Relaxed structures from a DFT study of these cases:
- an As vacancy with added H near the interface of Al2O3 on In-terminated InAs(001)
- an As vacancy near the interface of Al2O3 on In-terminated InAs(001)

They can include metastable forms and reference structures, such as a clean host or a free molecule. Learned potentials proposed many of the starting structures, and made any amorphous part.

A periodic cell (Al62As39H3In48O104, charge +3, net moment 1 μB), relaxed in r2SCAN:
256
Lattice="12.2171 0 0 0 12.2171 0 -0.1269 -0.2775 28.9809" pbc="T T T"
In 3.29 5.458 0.017
In 2.672 0.199 0.32
In 6.32 8.74 0.522
In 11.947 9.062 0.53
In 6.17 3.018 0.613
In 8.962 6.128 0.582
In 9.242 11.844 0.641
As 1.373 4.209 1.43
As 4.442 7.332 1.659
As 1.46 10.609 1.798
As 10.742 1.375 1.885
As 4.408 1.508 1.854
As 7.421 10.612 1.998
As 10.629 7.444 2.099
As 7.544 4.594 2.15
In 0.091 5.835 3.242
In 3.017 8.998 3.22
In 2.862 3.036 3.323
In 5.918 -0.031 3.43
In 9.175 2.967 3.384
In 9.059 9.074 3.445
In 5.904 6.062 3.511
In 0.034 12.115 3.456
As 1.508 7.48 4.81
As 7.574 1.447 4.884
As 10.72 4.471 4.909
As 4.467 10.534 4.874
As 10.642 10.606 4.935
As 1.501 1.466 4.977
As 4.395 4.474 4.963
As 7.506 7.583 4.974
In 6.036 2.969 6.404
In 9.124 6.031 6.368
In 12.186 9.01 6.367
In 3.038 12.111 6.431
In 9.093 12.142 6.432
In 12.157 2.957 6.489
In 2.967 6.065 6.489
In 6.003 9.102 6.488
As 7.529 4.562 7.915
As 1.548 10.517 7.92
As 4.577 1.411 7.999
As 10.594 1.457 7.999
As 1.442 4.527 8.017
As 10.61 7.561 7.96
As 7.55 10.636 7.994
As 4.511 7.56 8.051
In -0.008 12.063 9.328
In 3.045 3.007 9.441
In 9.033 3.061 9.431
In 12.135 6.068 9.513
In 9.037 9.069 9.486
In 6.09 -0.086 9.59
In 6.043 6.027 9.557
In 3.06 9.115 9.603
As 1.496 1.413 10.884
As 10.678 10.609 10.911
As 10.53 4.577 11.038
As 7.612 1.54 11.084
As 4.497 4.474 11.106
As 1.45 7.578 11.061
As 7.543 7.564 11.123
As 4.623 10.609 11.217
In 9.783 0.503 12.144
In 12.014 2.824 12.315
In 2.948 -0.037 12.507
In 12.133 9.124 12.53
In 2.915 6.018 12.588
In 6.081 3.032 12.657
In 9.078 6.076 12.675
In 6.03 8.949 12.815
As 1.264 4.364 14.01
H 7.374 9.706 14.01
As 1.275 10.848 14.021
As 10.546 7.74 14.14
As 4.406 1.471 14.17
As 7.468 4.586 14.301
As 4.427 7.396 14.273
As 9.769 0.297 14.723
In 9.164 9.881 15.164
In 2.88 9.328 15.334
In 8.528 2.486 15.431
In 12.138 6.013 15.542
In 3.12 3.316 15.568
In 11.959 11.846 16.011
In 5.393 -0.024 16.079
O 4.707 10.156 16.192
O 6.949 1.489 16.34
In 5.991 5.873 16.3
O 11.137 9.911 16.313
O 4.089 4.832 16.632
O 6.79 7.91 16.609
O 10.615 5.337 16.747
O 1.522 6.597 16.917
H 10.117 3.934 17.095
Al 5.263 8.701 17.082
O 8.298 10.222 17.147
O 1.481 -0.064 17.217
O 2.473 2.519 17.402
O 1.845 9.432 17.371
O 9.517 3.16 17.463
O 4.346 7.278 17.497
O 11.632 1.398 17.645
O 7.798 5.316 17.551
Al 9.366 6.194 17.576
O 9.47 7.958 17.649
Al 3.139 5.968 17.691
Al 10.748 9.211 17.842
Al 7.768 8.651 17.905
Al 1.124 1.489 17.983
Al 1.287 7.934 18.043
Al 7.14 1.353 18.071
O 5.922 0.103 18.228
Al 1.946 10.91 18.351
O 8.744 0.719 18.462
O 5.995 9.52 18.505
Al 8.783 11.192 18.539
Al 8.376 3.99 18.71
Al 10.391 2.001 18.779
O 6.929 2.916 18.829
O 11.968 8.38 18.838
O 10.481 10.717 18.767
O 3.511 11.066 18.935
O 2.572 4.784 19.009
Al 2.92 3.06 19.054
Al 5.172 11.018 19.087
O 9.525 5.545 19.285
O 2.336 7.273 19.271
O 5.451 5.096 19.432
O 7.499 7.61 19.389
O 1.643 1.943 19.662
O 11.689 3.35 19.669
O 8.124 10.106 19.8
O 0.858 11.39 19.798
O 9.288 3.038 19.997
Al 6.226 6.488 19.976
O 4.301 2.559 20.062
Al 5.808 3.54 20.085
O 0.002 6.06 20.143
Al 11.299 11.443 20.142
O 10.727 0.893 20.286
Al 10.921 4.815 20.26
Al 6.571 9.073 20.312
Al 1.757 5.601 20.396
O 5.182 7.846 20.361
Al 11.611 7.723 20.516
Al 3.459 7.825 20.511
Al 8.927 6.569 20.757
O 9.865 8.064 20.814
O 5.598 10.603 20.795
Al 0.542 2.68 20.988
O 2.935 9.338 21.219
Al 1.647 -0.159 21.319
O 7.348 6.05 21.287
Al 9.944 2.127 21.385
Al 8.965 9.696 21.377
O 3.396 -0.057 21.542
O 1.464 4.161 21.511
O 2.969 6.422 21.465
O 10.634 10.461 21.473
O 5.959 0.994 21.624
Al 4.238 1.546 21.608
O 6.695 3.536 21.605
O 10.072 5.469 21.693
O 0.295 8.173 21.898
O 0.988 1.265 22.043
O 7.399 8.773 21.956
Al 4.092 10.49 21.971
O 11.308 2.768 22.289
O 8.306 11.173 22.252
Al 6.601 11.675 22.3
O 0.852 10.871 22.37
O 8.743 1.663 22.521
Al 1.628 9.264 22.472
Al 7.007 2.113 22.631
Al 7 5.121 22.759
O 3.845 2.61 22.89
Al 3.926 6.365 22.94
O 5.186 5.121 22.951
O 4.79 7.869 23.065
Al 11.446 10.745 23.057
O 5.375 10.829 23.189
Al 1.337 4.542 23.288
O 10.849 0.192 23.441
O -0.017 5.614 23.401
Al 6.489 8.118 23.408
Al 8.956 0.116 23.522
Al -0.01 1.563 23.515
O 8.476 4.411 23.479
Al 10.292 5.202 23.524
O 3.02 10.336 23.576
O 7.115 0.487 23.805
Al -0.014 7.449 23.769
O 1.779 8.169 23.808
Al 4.737 3.681 23.897
O 2.726 5.485 24.001
O 7.142 6.575 24.003
O 11.537 9.352 24.111
O 6.337 2.836 24.157
O 0.935 3.078 24.184
O 10.353 6.868 24.223
Al 4.262 11.261 24.454
O 4.496 0.649 25.022
O 6.537 9.032 24.984
Al 2.671 9.12 25.045
O 8.929 11.24 24.963
O 0.709 0.813 25.136
Al 8.351 3.607 25.069
O 10.123 4.099 25.165
Al 6.474 1.24 25.347
O 4.495 4.519 25.508
O 0.305 7.494 25.639
Al 7.457 10.415 25.578
Al 3.321 5.877 25.684
O 3.58 7.675 25.707
O 8.183 1.972 25.826
Al 1.291 2.409 25.791
Al 7.299 6.374 25.806
O 4.185 10.108 25.79
Al 11.983 9.271 25.868
Al 10.427 6.94 25.982
O 1.438 10.098 25.974
O 7.266 4.585 26.124
Al 5.183 8.38 26.225
O 6.423 11.701 26.233
O 11.393 10.932 26.344
Al 0.711 11.749 26.378
O 8.738 7.075 26.497
Al 4.083 1.378 26.589
O 2.778 2.415 26.587
O 5.854 6.835 26.632
Al 9.709 11.094 26.604
O 5.629 2.232 26.67
Al 5.655 4.032 26.748
Al 10.918 4.008 26.734
O 0.187 3.101 26.937
O 10.682 8.485 26.855
O 2.241 5.634 27.048
O 11.353 5.7 26.979
O 8.374 9.937 26.978
Al 0.708 6.583 27.139
Al 5.075 10.953 27.131
Al 8.722 1.778 27.555
O 4.007 -0.028 27.713
O 9.491 0.197 27.688
O 5.472 9.375 27.747
O 10.057 2.899 27.811
Al 9.096 8.552 27.773
O 0.973 0.37 27.936
H 9.113 5.01 28.115
O 5.003 4.247 28.374
O 0.891 7.623 28.472
O 7.541 1.643 28.795
In 11.928 2.061 28.753
O 10.049 9.782 28.908
O 8.041 7.737 28.965

A periodic cell (Al62As39H3In48O104, charge +2), relaxed in r2SCAN:
256
Lattice="12.2171 0 0 0 12.2171 0 -0.1269 -0.2775 28.9809" pbc="T T T"
In 3.312 5.458 0.034
O 10.16 10.059 0.036
In 2.729 0.212 0.333
In 6.328 8.766 0.544
In 11.962 9.041 0.522
In 6.188 3.02 0.629
In 8.964 6.151 0.566
In 9.252 11.877 0.638
As 1.398 4.204 1.44
As 4.458 7.334 1.648
As 1.485 10.603 1.768
As 10.759 1.375 1.9
As 4.432 1.517 1.877
As 7.434 10.636 2
As 7.571 4.602 2.138
As 10.643 7.428 2.093
In 0.096 5.815 3.237
In 3.019 8.987 3.197
In 2.867 3.027 3.34
In 9.188 2.965 3.376
In 9.073 9.072 3.419
In 0.059 12.093 3.436
In 5.927 12.178 3.443
In 5.917 6.061 3.494
As 1.522 7.461 4.781
As 7.602 1.433 4.864
As 10.732 4.448 4.903
As 4.42 4.467 4.942
As 7.521 7.572 4.949
As 4.477 10.503 4.853
As 10.657 10.598 4.903
As 1.508 1.437 4.969
In 9.119 6.003 6.346
In -0.018 8.996 6.321
In 6.057 2.948 6.371
In 3.049 12.072 6.41
In 9.112 12.123 6.417
In 12.14 2.904 6.483
In 2.965 6.035 6.462
In 6.019 9.082 6.471
As 4.622 1.358 7.932
As 7.553 4.507 7.894
As 10.614 7.557 7.884
As 1.543 10.493 7.89
As 10.59 1.409 8.012
As 1.45 4.474 7.963
As 4.512 7.536 8.009
As 7.572 10.609 7.969
In -0.004 12.009 9.346
In 3.045 2.902 9.351
In 12.1 6.023 9.404
In 9.012 2.997 9.467
In 6.038 5.981 9.488
In 9.09 9.061 9.455
In 6.137 -0.09 9.568
In 3.058 9.088 9.558
As 1.484 1.412 10.841
As 1.422 7.513 10.941
As 10.671 10.585 10.949
As 4.5 4.376 10.98
As 10.577 4.539 10.957
As 7.562 7.517 11.021
As 7.653 1.433 11.146
As 4.612 10.616 11.152
In 9.945 0.547 12.261
In 11.867 2.668 12.306
In 2.809 5.829 12.382
In 2.914 -0.044 12.451
In 9.059 5.974 12.548
In 12.096 8.979 12.468
In 6.002 2.921 12.59
In 6.08 8.963 12.657
As 1.171 4.333 13.924
As 4.33 7.381 13.868
H 7.335 9.586 13.95
As 1.482 10.52 13.95
As 10.507 7.573 14.084
As 4.238 1.505 14.163
As 7.449 4.471 14.199
As 9.745 0.047 14.807
In 9.17 9.691 15.11
In 8.442 2.297 15.266
In 2.941 8.997 15.505
In 2.977 3.378 15.559
In 5.646 5.955 15.648
In 12.136 5.957 15.555
In 12.076 11.469 15.702
In 5.197 -0.08 15.998
O 4.76 10.085 16.025
O 6.854 1.214 16.077
O 11.161 9.671 16.263
O 3.941 4.983 16.566
O 6.629 7.673 16.59
O 1.43 6.757 16.912
O 11.027 4.958 16.956
O 3.986 7.618 17.097
Al 5.306 8.769 17.089
O 8.364 9.729 17.198
O 8.805 2.571 17.312
O 0.882 0.091 17.396
O 2.337 2.574 17.407
H 11.268 3.192 17.377
O 1.721 9.612 17.43
O 9.694 7.602 17.479
O 11.409 2.248 17.675
O 8.135 5.266 17.733
Al 3.044 6.134 17.662
Al 7.97 8.015 17.656
Al 7.099 1.275 17.824
Al 9.787 5.838 17.758
Al 10.713 9.075 17.812
Al 0.873 1.738 18.017
O 5.808 0.092 18.091
Al 1.281 8.069 18.097
O 8.564 0.387 18.384
Al 1.759 11.104 18.385
Al 8.103 3.714 18.478
Al 8.672 10.887 18.495
Al 9.841 1.714 18.601
O 5.741 9.593 18.551
O 6.624 2.752 18.72
O 10.423 10.593 18.74
O 3.356 11.416 18.821
O 11.959 8.399 18.914
O 2.561 4.852 19.007
Al 2.838 3.105 19.063
Al 5.007 11.13 19.077
O 2.474 7.363 19.187
O 7.505 7.637 19.306
O 5.499 5.099 19.431
O 9.943 5.868 19.501
O 1.452 2.135 19.67
O 9.108 2.94 19.751
O 8.039 10.145 19.91
O 0.784 11.405 19.913
Al 6.324 6.467 19.971
O 10.66 0.896 20.055
O 4.171 2.61 20.13
Al 5.739 3.51 20.071
Al 11.203 11.432 20.102
O 11.479 3.431 20.247
Al 6.544 9.126 20.206
O 0.215 6.197 20.332
O 5.236 7.806 20.345
Al 11.116 5.056 20.519
Al 1.875 5.592 20.494
Al 3.523 7.878 20.504
Al 11.625 7.821 20.596
O 5.52 10.67 20.778
Al 9.043 6.608 20.87
O 9.873 8.157 20.942
Al 10.099 2.334 21.197
Al 0.579 2.74 21.21
O 2.962 9.375 21.232
O 7.443 6.082 21.29
Al 1.622 -0.178 21.406
Al 8.917 9.724 21.424
O 3.037 6.493 21.478
O 10.616 10.52 21.501
O 3.38 -0.032 21.585
O 5.946 1.061 21.625
O 6.708 3.581 21.555
O 1.568 4.197 21.636
Al 4.216 1.579 21.666
O 10.144 5.568 21.892
O 7.353 8.797 21.939
O 0.286 8.261 21.997
Al 4.122 10.531 22.005
O 1.051 1.276 22.131
O 8.836 1.699 22.309
O 8.297 11.191 22.294
Al 6.616 11.745 22.274
O 11.319 2.676 22.512
Al 1.677 9.282 22.525
O 0.879 10.869 22.484
Al 7.104 2.169 22.565
Al 7.052 5.148 22.75
O 3.873 2.649 22.957
O 5.236 5.165 22.953
Al 3.983 6.41 22.959
O 4.809 7.923 23.099
Al 11.45 10.717 23.09
O 5.42 10.904 23.207
Al 9.023 0.198 23.432
Al 1.408 4.581 23.411
Al 6.516 8.153 23.401
O 10.896 0.161 23.501
O 8.508 4.425 23.502
O 0.042 5.638 23.515
Al 0.006 1.532 23.61
O 3.075 10.352 23.611
Al 10.339 5.225 23.666
O 7.198 0.612 23.752
Al 4.808 3.724 23.911
Al 0.013 7.487 23.854
O 1.809 8.203 23.87
O 2.796 5.561 24.04
O 7.188 6.613 24.004
O 6.419 2.905 24.139
O 11.528 9.361 24.203
O 1.027 3.1 24.268
O 10.408 6.894 24.338
Al 4.309 11.301 24.479
O 8.947 11.331 24.926
O 4.532 0.696 25.032
O 6.579 9.065 24.986
Al 8.347 3.64 25.087
Al 2.705 9.162 25.095
O 0.735 0.834 25.213
O 10.12 4.149 25.246
Al 6.53 1.293 25.319
O 4.542 4.549 25.524
Al 7.514 10.451 25.547
Al 3.399 5.934 25.721
O 0.364 7.531 25.72
Al 7.341 6.424 25.81
O 3.617 7.732 25.763
O 4.23 10.157 25.819
O 8.218 2.015 25.856
Al 1.338 2.43 25.867
Al 12.011 9.288 25.944
O 1.47 10.127 26.033
Al 10.466 6.961 26.089
O 7.298 4.636 26.15
Al 5.233 8.429 26.234
O 6.476 11.738 26.195
O 11.417 10.944 26.415
Al 0.737 11.764 26.439
O 8.764 7.141 26.529
Al 9.732 11.207 26.538
Al 4.139 1.414 26.61
O 5.877 6.866 26.619
O 5.681 2.274 26.657
O 2.812 2.42 26.69
Al 10.934 4.029 26.804
Al 5.696 4.07 26.769
O 8.468 9.988 26.937
O 0.197 3.107 26.988
O 11.406 5.712 27.046
O 10.763 8.474 27.003
O 2.299 5.644 27.062
Al 5.151 10.998 27.138
Al 0.769 6.589 27.192
Al 8.742 1.818 27.584
O 4.088 0.009 27.738
O 9.531 0.247 27.692
O 5.554 9.42 27.749
Al 9.125 8.619 27.823
O 10.068 2.937 27.885
O 1.007 0.385 27.989
H 9.108 5.058 28.082
O 5.037 4.262 28.392
O 0.97 7.571 28.566
O 7.55 1.627 28.809
In 11.955 2.073 28.805
O 8.043 7.769 28.973

A periodic cell (Al62As39H3In48O104, charge +2), relaxed in r2SCAN:
256
Lattice="12.2171 0 0 0 12.2171 0 -0.1269 -0.2775 28.9809" pbc="T T T"
In 3.309 5.469 0.026
In 2.715 0.217 0.333
In 6.332 8.767 0.54
In 11.964 9.042 0.528
In 6.183 3.042 0.632
In 8.961 6.146 0.582
In 9.266 11.858 0.656
As 1.384 4.226 1.434
As 4.445 7.355 1.648
As 1.466 10.623 1.78
As 10.75 1.395 1.896
As 4.417 1.538 1.87
As 7.423 10.644 1.999
As 10.627 7.452 2.105
As 7.55 4.623 2.159
In 0.085 5.842 3.245
In 3.009 9.014 3.207
In 2.853 3.052 3.336
In 5.917 -0.014 3.439
In 9.178 2.984 3.384
In 9.057 9.095 3.44
In 0.043 12.125 3.45
In 5.895 6.091 3.506
As 1.498 7.5 4.79
As 7.58 1.464 4.872
As 4.389 4.501 4.949
As 10.711 4.485 4.911
As 4.455 10.547 4.861
As 10.63 10.639 4.917
As 1.486 1.482 4.979
As 7.492 7.61 4.963
In 12.171 9.038 6.336
In 9.087 -0.051 6.44
In 6.036 2.99 6.374
In 9.099 6.047 6.356
In 3.028 12.121 6.423
In 12.126 2.958 6.501
In 2.941 6.079 6.472
In 5.992 9.128 6.484
As 4.588 1.426 7.946
As 7.513 4.569 7.899
As 10.574 7.613 7.904
As 1.517 10.539 7.896
As 10.564 1.472 8.022
As 1.414 4.55 7.991
As 4.485 7.579 8.023
As 7.528 10.665 7.989
In -0.025 12.068 9.349
In 3.03 2.993 9.369
In 12.063 6.103 9.446
In 8.987 3.079 9.467
In 6.012 6.041 9.519
In 9.032 9.107 9.478
In 6.086 -0.03 9.587
In 3.022 9.127 9.567
As 1.474 1.483 10.825
As 10.619 10.654 10.931
As 4.457 4.471 11.039
As 10.525 4.625 10.99
As 1.378 7.6 10.993
As 7.608 1.524 11.132
As 7.511 7.573 11.079
As 4.564 10.654 11.157
In 9.908 0.641 12.201
In 11.843 2.727 12.273
In 2.868 -0.003 12.443
In 2.754 5.922 12.457
In 12.065 9.122 12.497
In 6.011 3.032 12.614
In 9.03 6.06 12.625
In 6.013 9.027 12.709
As 1.146 4.316 13.936
H 7.253 9.699 13.948
As 4.225 7.5 13.987
As 1.219 10.858 13.98
As 4.289 1.495 14.135
As 10.521 7.676 14.118
As 7.387 4.585 14.295
As 9.63 0.165 14.732
In 9.18 9.799 15.139
In 8.365 2.375 15.316
In 2.782 9.324 15.341
In 2.951 3.293 15.548
In 12.099 5.932 15.557
In 5.553 6.054 15.802
In 5.211 -0.047 16.022
In 11.887 11.838 15.956
O 4.624 10.129 16.138
O 6.821 1.386 16.278
O 11.145 9.876 16.305
O 6.689 7.861 16.497
O 3.918 4.844 16.556
O 10.666 5.106 16.772
H 9.981 3.702 17.013
O 1.43 6.579 16.964
Al 5.234 8.735 17.081
O 1.355 -0.052 17.23
O 8.297 10.019 17.171
O 9.324 2.954 17.309
O 4.247 7.304 17.266
O 2.362 2.512 17.413
O 1.789 9.438 17.372
O 9.582 7.813 17.511
O 11.52 1.42 17.66
Al 3.079 5.987 17.701
Al 9.588 6.043 17.738
Al 7.867 8.356 17.686
Al 10.756 9.161 17.823
O 8.005 5.299 17.893
Al 6.993 1.232 18.002
Al 1.003 1.499 18.024
Al 1.293 7.931 18.083
O 5.74 0.059 18.172
O 8.613 0.576 18.377
Al 1.844 10.923 18.351
O 5.822 9.536 18.525
Al 8.715 11.044 18.534
Al 8.244 3.755 18.609
Al 10.105 1.731 18.663
O 6.782 2.777 18.785
O 10.436 10.654 18.769
O 11.977 8.388 18.884
O 2.587 4.761 19.036
O 3.377 11.122 18.991
Al 2.877 3.023 19.056
Al 5.039 11.008 19.117
O 2.489 7.292 19.194
O 7.511 7.685 19.278
O 9.978 5.879 19.438
O 5.46 5.084 19.455
O 1.591 1.934 19.689
O 9.234 2.935 19.833
O 0.794 11.386 19.819
O 11.698 3.412 19.947
Al 6.367 6.449 19.878
O 8.073 10.176 19.896
O 4.252 2.547 20.09
Al 5.768 3.519 20.087
Al 11.242 11.418 20.144
O 10.638 0.852 20.228
Al 6.584 9.081 20.234
O 0.234 6.166 20.291
Al 11.161 4.966 20.379
O 5.271 7.77 20.356
Al 1.89 5.547 20.486
Al 3.553 7.821 20.496
Al 11.645 7.775 20.574
O 5.564 10.602 20.803
Al 9.106 6.542 20.872
O 9.894 8.11 20.946
Al 0.602 2.689 21.108
O 7.482 6.039 21.22
O 2.985 9.308 21.245
Al 1.652 -0.174 21.317
Al 10.032 2.213 21.3
Al 8.946 9.701 21.423
O 3.052 6.444 21.477
O 10.633 10.475 21.506
O 3.405 -0.061 21.576
O 5.981 1.005 21.619
Al 4.251 1.537 21.64
O 6.733 3.542 21.568
O 1.58 4.143 21.613
O 10.204 5.441 21.809
O 7.386 8.777 21.939
O 0.298 8.221 21.978
Al 4.12 10.487 22
O 1.04 1.244 22.098
O 8.318 11.162 22.316
Al 6.626 11.689 22.3
O 8.807 1.677 22.429
O 11.343 2.707 22.394
O 0.888 10.855 22.391
Al 1.68 9.26 22.504
Al 7.07 2.125 22.601
Al 7.07 5.142 22.714
O 3.918 2.62 22.924
O 5.261 5.14 22.944
Al 4.002 6.381 22.95
O 4.82 7.898 23.108
Al 11.479 10.723 23.074
O 5.405 10.863 23.212
Al 1.417 4.546 23.375
Al 6.526 8.143 23.398
Al 9.01 0.153 23.492
O 10.896 0.167 23.479
O 8.519 4.423 23.48
O 0.061 5.613 23.496
Al 0.02 1.534 23.565
Al 10.368 5.182 23.614
O 3.052 10.339 23.603
O 7.166 0.545 23.786
Al 0.028 7.463 23.822
Al 4.819 3.705 23.903
O 1.811 8.181 23.856
O 2.807 5.519 24.023
O 7.207 6.601 23.971
O 6.424 2.873 24.153
O 1.006 3.068 24.236
O 11.551 9.364 24.177
O 10.41 6.864 24.278
Al 4.287 11.286 24.47
O 4.528 0.673 25.037
O 6.585 9.052 24.983
O 8.957 11.303 24.966
Al 8.353 3.612 25.058
Al 2.701 9.14 25.083
O 0.74 0.81 25.185
O 10.143 4.095 25.195
Al 6.524 1.261 25.343
O 4.547 4.528 25.513
Al 7.505 10.437 25.568
Al 3.395 5.909 25.707
O 0.346 7.513 25.693
O 8.22 1.989 25.846
Al 1.332 2.404 25.841
Al 7.346 6.398 25.78
O 3.61 7.709 25.755
O 4.223 10.136 25.806
Al 12.01 9.279 25.922
Al 10.468 6.951 26.035
O 1.468 10.11 26.023
O 7.308 4.612 26.128
Al 5.23 8.405 26.219
O 6.468 11.721 26.225
O 11.418 10.933 26.412
Al 0.737 11.752 26.426
O 8.768 7.111 26.501
Al 4.132 1.398 26.609
O 5.881 6.84 26.584
Al 9.732 11.162 26.588
O 5.674 2.257 26.663
O 2.81 2.413 26.655
Al 10.941 4.008 26.763
Al 5.703 4.056 26.76
O 10.742 8.469 26.949
O 0.206 3.096 26.965
O 2.29 5.634 27.049
O 11.394 5.695 27.004
O 8.44 9.964 26.961
Al 5.129 10.973 27.136
Al 0.754 6.574 27.168
Al 8.742 1.809 27.579
O 4.068 -0.011 27.735
O 9.514 0.229 27.709
O 5.535 9.392 27.741
Al 9.122 8.584 27.802
O 10.077 2.924 27.853
O 1.003 0.385 27.973
H 9.12 5.039 28.111
O 5.035 4.27 28.379
O 0.94 7.567 28.538
O 7.55 1.669 28.806
In 11.954 2.078 28.791
O 8.039 7.754 28.96
O 10.047 9.777 28.977
